Calculated properties

polar orthorhombic (Pca21) Hf0.5Zr0.5O2 with Al on 6.25% of the cation sites, Gd on 6.25% of the cation sites and compensating vacancies on 3.12% of the O sites, stress-free, one quasi-random Hf14Zr14Al2Gd2O62 cell by r²SCAN+rVV10 → average anion off-centring along the polar direction, relative to the fluorite sites 0.229 Å
o-ZrO2 (Pca2₁, polar), (101)-oriented film, -2% biaxial strain by r²SCAN+rVV10 → average anion off-centring along the polar direction, relative to the fluorite sites 0.305 Å, mean in-plane stress (tensile positive) -8.2 GPa
Sr-doped polar orthorhombic HfO2 (Pca2₁) with Sr on 3.12% of cation sites and charge-compensating vacancies on 1.56% of O sites, (001) growth plane, +2% biaxial strain, disorder represented by a single quasi-random Hf31SrO63 supercell by r²SCAN+rVV10 → average anion off-centring along the polar direction, relative to the fluorite sites 0.258 Å
La-doped polar orthorhombic ZrO2 (Pca2₁) with La on 6.25% of cation sites and charge-compensating vacancies on 1.56% of O sites, (001) growth plane, -1% biaxial strain, disorder represented by a single quasi-random Zr30La2O63 supercell by r²SCAN+rVV10 → average anion off-centring along the polar direction, relative to the fluorite sites 0.284 Å
Er-doped polar orthorhombic Hf0.5Zr0.5O2 (Pca2₁) with Er on 6.25% of cation sites and charge-compensating vacancies on 1.56% of O sites, (001) growth plane, +2% biaxial strain, disorder represented by a single quasi-random Hf15Zr15Er2O63 supercell by r²SCAN+rVV10 → average anion off-centring along the polar direction, relative to the fluorite sites 0.252 Å